Crystal & Symmetry & Case & Method & Remark & Surface formation energy [J/m^2] \\
\hline
(10$\bar{1}$4) CaMgS$_2$ surface & R$\bar{3}$m & - & r²SCAN & - & 0.48 \\
Ba(AsF$_6$)(BF$_4$) & Pnma & (210)-oriented surface & r²SCAN & perhaps lowered by a distortion & 0.28 \\
Hf3NbMn8 & P3m1 & (11-22) surface & r²SCAN & - & 2.17 \\
(110) Sr$_2$FeIrO$_6$ surface & P$\bar{1}$ & - & r²SCAN & - & 1.31 \\